At the r²SCAN level, BaCaS2 [R-3m] shows a mean electronic relative permittivity of 4.572, a long-wavelength refractive index (mean over directions) of 2.138 and a birefringence (extraordinary less ordinary index) of 0.017.
At the SG4 level, Cd<sub>3</sub>BeS<sub>2</sub>Se<sub>2</sub> [R3m] (in the BeZn<sub>3</sub>S<sub>2</sub>Se<sub>2</sub> lattice) shows a mean electronic relative permittivity of 6.726 and a long-wavelength refractive index (mean over directions) of 2.593.
At the GGA-PBEsol level, Cu<sub>3</sub>Rb<sub>2</sub>KAsP [R3m] shows a mean electronic relative permittivity of 7.243 and a long-wavelength refractive index (mean over directions) of 2.691.
According to GGA-PBEsol, InLi<sub>2</sub>Cl<sub>3</sub> [Immm] has a mean electronic relative permittivity of 3.982 and a long-wavelength refractive index (mean over directions) of 1.996.
According to GGA-PBEsol, ordered Sr<sub>0.5</sub>Ca<sub>0.5</sub>Se<sub>3</sub> [P-4] (in the SrCaS<sub>6</sub> lattice) (remark: doubtful) has a mean electronic relative permittivity of 15.39 and a long-wavelength refractive index (mean over directions) of 3.923.
According to GGA-PBEsol, GaCuC<sub>4</sub>P<sub>3</sub>N [R3m] (remark: doubtful: it relaxed to a cell whose proportions differ from the given one's by over 8%) has a mean electronic relative permittivity of 3.926, a long-wavelength refractive index (mean over directions) of 1.981 and a birefringence (extraordinary less ordinary index) of -0.241.
At the GGA-PBEsol level, CsRbCaClI3 [Imm2] shows a mean electronic relative permittivity of 3.137 and a long-wavelength refractive index (mean over directions) of 1.771.
According to LDA, Cs2TaOCl5 [I4mm, No. 107] has a mean electronic relative permittivity of 2.935, a long-wavelength refractive index (mean over directions) of 1.713 and a birefringence (extraordinary less ordinary index) of -0.058.
At the GGA-PBEsol level, SnBa<sub>2</sub>F<sub>8</sub> [C2/m] shows a mean electronic relative permittivity of 2.271 and a long-wavelength refractive index (mean over directions) of 1.507.
At the GGA-PBEsol level, Ba2MgSeO6 [Fm-3m] (remark: doubtful) shows a mean electronic relative permittivity of 4.583 and a long-wavelength refractive index (mean over directions) of 2.141.
At the GGA-PBEsol level, PdNiBa<sub>2</sub>O<sub>6</sub> [P3m1] (remark: doubtful) shows a mean electronic relative permittivity of 6.158 and a long-wavelength refractive index (mean over directions) of 2.481.
At the GGA-PBEsol level, ordered Mg<sub>0.5</sub>Zn<sub>0.5</sub>S<sub>0.5</sub>Se<sub>0.5</sub> [R3m] (+3% biaxial strain parallel to (10-10)) (remark: doubtful) shows a mean electronic relative permittivity of 5.623 and a long-wavelength refractive index (mean over directions) of 2.371.